Task: estimate the HISS result for tetragonal Cd3SnS4 [P4/mmm].
Answer: average DOS within approximately ±0.2 eV of the Fermi level 0.060 states/eV per atom

Task: estimate the DFT-LDA result for AuSi [Pnma] (on the lattice of AuAl).
Answer: average DOS within approximately ±0.2 eV of the Fermi level 0.378 states/eV per atom

In the lab, NiNb (amorphous) shows a Young's modulus of 129 GPa.
Task: estimate the DFT (PBEsol) result for monoclinic NiNb [P21/m].
Answer: average DOS within approximately ±0.2 eV of the Fermi level 1.085 states/eV per atom, average Fermi velocity 2.981 10⁵ m/s, G_VRH 70.11 GPa, aggregate Young's modulus Y (VRH) 189.2 GPa, polycrystalline Poisson's ratio ν (Hill average) 0.349 and longitudinal acoustic velocity (polycrystalline average) 5.770 km s⁻¹

Q: What does r²SCAN+SOC give for rhombohedral Mg4Zn2In [R-3m]?
A: The average DOS within approximately ±0.2 eV of the Fermi level is 0.359 states/eV per atom.

Q: What does DFT-LDA give for trigonal W3Cu2Al3 [P3m1]?
A: The average DOS within approximately ±0.2 eV of the Fermi level is 0.598 states/eV per atom.

Task: estimate the TM result for trigonal Al3Ru2 [P-3m1].
Answer: average DOS within approximately ±0.2 eV of the Fermi level 0.361 states/eV per atom

Q: What does LAK give for TaTiW6 [P4/mmm] (remark: doubtful)?
A: The average DOS within approximately ±0.2 eV of the Fermi level is 0.631 states/eV per atom.

Task: estimate the WC result for tetragonal Hf2TiRh [P4/mmm].
Answer: average DOS within approximately ±0.2 eV of the Fermi level 1.266 states/eV per atom and average Fermi velocity 2.672 10⁵ m/s

Q: What does r2SCAN meta-GGA give for tetragonal Ru4Zn2SnGe [P4/mmm] (on the lattice of Ru4Zn2GaGe)?
A: The average DOS within approximately ±0.2 eV of the Fermi level is 0.896 states/eV per atom.

Q: What does OFR2 give for HfRuCoZn [F-43m] (on the lattice of HfRuCoAl)?
A: The average DOS within approximately ±0.2 eV of the Fermi level is 0.933 states/eV per atom, the average Fermi velocity is 3.001 10⁵ m/s and the highest spin magnetic moment among all atomic sites is 0.001 μ_B.

Q: What does DFT (PBEsol) give for Ti3NbAl4 [Pm]?
A: The average DOS within approximately ±0.2 eV of the Fermi level is 0.651 states/eV per atom.

Q: What does HSE12s give for monoclinic TiNbVN3 [Cm]?
A: The average DOS within approximately ±0.2 eV of the Fermi level is 0.500 states/eV per atom.

Task: estimate the DFT (PBEsol) result for hexagonal Zr3Pt2NiGa3 [P-62m].
Answer: average DOS within approximately ±0.2 eV of the Fermi level 0.274 states/eV per atom, G_VRH 76.49 GPa, aggregate Young's modulus Y (VRH) 199.0 GPa, C11 269.7 GPa, C12 100.4 GPa and C13 137.5 GPa

Task: estimate the r²SCAN+D3(BJ) result for cubic Hf2VW [Fm-3m] (on the lattice of Nb2VW).
Answer: average DOS within approximately ±0.2 eV of the Fermi level 0.947 states/eV per atom, average Fermi velocity 4.660 10⁵ m/s, DOS spin polarization near EF 1.62 % and highest spin magnetic moment among all atomic sites 2.220 μ_B

Task: estimate the DFT (PBEsol) result for rhombohedral In2Te [R-3m] (at 8 GPa).
Answer: average DOS within approximately ±0.2 eV of the Fermi level 0.330 states/eV per atom

Task: estimate the LDA+U result for tetragonal Y2PSb [P4/mmm].
Answer: average DOS within approximately ±0.2 eV of the Fermi level 0.115 states/eV per atom